DFT results

[mBEEF] orthorhombic LaAg3Au in Imm2, no. 44: average DOS within approximately ±0.4 eV of the Fermi level = 0.417 states/eV per atom
[PBEsol] orthorhombic Ti6Cd2Cu in Fmmm, no. 69: average DOS within approximately ±0.4 eV of the Fermi level = 0.869 states/eV per atom, Voigt–Reuss–Hill shear modulus = 41.17 GPa, Young's modulus (Voigt–Reuss–Hill average) = 109.7 GPa, maximum phonon frequency at Γ (simulation cell) = 280.8 cm^-1, Poisson's ratio from the Hill-averaged bulk and shear moduli = 0.332, longitudinal acoustic velocity (polycrystalline average) = 5.066 km s⁻¹
[LDA] hexagonal WP in P-6m2, no. 187: average DOS within approximately ±0.4 eV of the Fermi level = 0.381 states/eV per atom
[PBEsol] SrMgIn4Pd2 in Immm: average DOS within approximately ±0.4 eV of the Fermi level = 0.383 states/eV per atom, maximum phonon frequency at Γ (simulation cell) = 329.3 cm^-1, ΔE_mix vs. Immm SrMg5Pd2 and Immm SrIn5Pd2 = -60.77 meV per atom
[HSE06] monoclinic Ta2NbCN2 in Pm, no. 6: average DOS within approximately ±0.4 eV of the Fermi level = 0.178 states/eV per atom
[LDA] monoclinic Nb5Rh in P2/m, no. 10: average DOS within approximately ±0.4 eV of the Fermi level = 0.872 states/eV per atom
[HSE06] Si3C2Ge in Cm: average DOS within approximately ±0.4 eV of the Fermi level = 0.120 states/eV per atom
[PBEsol] Hf4Sn2Bi3Sb3 in Fmm2: average DOS within approximately ±0.4 eV of the Fermi level = 0.389 states/eV per atom, Voigt–Reuss–Hill shear modulus = 41.94 GPa, Young's modulus (Voigt–Reuss–Hill average) = 109.0 GPa, maximum phonon frequency at Γ (simulation cell) = 195.3 cm^-1, ΔE_mix vs. P-4m2 Hf2SnSb3 and P-4m2 Hf2SnBi3 = 31.62 meV per atom, Poisson's ratio from the Hill-averaged bulk and shear moduli = 0.299
[MS-B86bl] tetragonal BaCa3Zn2 in P4mm, no. 99: average DOS within approximately ±0.4 eV of the Fermi level = 0.847 states/eV per atom
[vdW-DF-cx] Fe6IrRh2Au3 in C2/m: average DOS within approximately ±0.4 eV of the Fermi level = 0.819 states/eV per atom, spin polarisation of the electronic states near the Fermi level = -38.02 %, max. atomic spin moment ms = 2.936 Bohr magnetons
[WC] Rh4Cu in I4/m: average DOS within approximately ±0.4 eV of the Fermi level = 1.300 states/eV per atom
[rev-vdW-DF2] orthorhombic In4AuSb5 in Imm2, no. 44: average DOS within approximately ±0.4 eV of the Fermi level = 0.445 states/eV per atom
[PBEsol] Sr2Ag6AlGa3 in P-6m2 (remark: doubtful): average DOS within approximately ±0.4 eV of the Fermi level = 0.431 states/eV per atom
[PBEsol] Cu3Au-type VIr3: average DOS within approximately ±0.4 eV of the Fermi level = 0.678 states/eV per atom, Voigt–Reuss–Hill shear modulus = 235.6 GPa, Young's modulus (Voigt–Reuss–Hill average) = 579.3 GPa, C11 = 589.1 GPa, C12 = 240.9 GPa, C44 = 288.5 GPa
[PBEsol] monoclinic Sr3Ca3Pt3AgAu2 in C2, no. 5: average DOS within approximately ±0.4 eV of the Fermi level = 0.392 states/eV per atom, Voigt–Reuss–Hill shear modulus = 23.40 GPa, Young's modulus (Voigt–Reuss–Hill average) = 61.20 GPa, maximum phonon frequency at Γ (simulation cell) = 183.2 cm^-1, ΔE_mix vs. Amm2 SrCaPtAu and Amm2 SrCaPtAg = -1.006 meV per atom, Poisson's ratio from the Hill-averaged bulk and shear moduli = 0.307
[rSCAN] trigonal Co3Al2Ga in P-3m1, no. 164: average DOS within approximately ±0.4 eV of the Fermi level = 0.503 states/eV per atom
[HSE06] orthorhombic K2AuBrCl3 in Amm2, no. 38 (remark: doubtful: a missing or small moment may come from starting with too little spin, or none): average DOS within approximately ±0.4 eV of the Fermi level = 0.319 states/eV per atom
[r2SCAN] cubic Mg4Au4Cd3Ga in P-43m, no. 215 (remark: doubtful): average DOS within approximately ±0.4 eV of the Fermi level = 0.422 states/eV per atom
[r2SCAN] orthorhombic Pt2SO in Fmmm, no. 69: average DOS within approximately ±0.4 eV of the Fermi level = 0.154 states/eV per atom, Voigt–Reuss–Hill shear modulus = 36.13 GPa, Young's modulus (Voigt–Reuss–Hill average) = 100.9 GPa, maximum phonon frequency at Γ (simulation cell) = 538.5 cm^-1, ΔE_mix vs. P42/mmc PtS and P42/mmc PtO = 57.29 meV per atom, Poisson's ratio from the Hill-averaged bulk and shear moduli = 0.397
[r2SCAN] SnGe7C4 in C2: average DOS within approximately ±0.4 eV of the Fermi level = 0.210 states/eV per atom, maximum phonon frequency at Γ (simulation cell) = 667.9 cm^-1
[LDA (VWN)] pyrite-type SiP2 in Pa-3: average DOS within approximately ±0.4 eV of the Fermi level = 0.134 states/eV per atom
[HSE06] tetragonal V3Se2 in I4/mmm, no. 139: average DOS within approximately ±0.4 eV of the Fermi level = 0.572 states/eV per atom
[HSEsol+SOC] trigonal Ga2Al4N5P in P3m1, no. 156, +0.75% isotropic strain within the (11-20) plane: average DOS within approximately ±0.4 eV of the Fermi level = 0.035 states/eV per atom, strain-induced change in total energy = 1.338 meV per atom, avg. in-plane stress (+ = tension) = 2.568 GPa
[optB88-vdW] orthorhombic V3Mo2 in Fmmm, no. 69: average DOS within approximately ±0.4 eV of the Fermi level = 1.057 states/eV per atom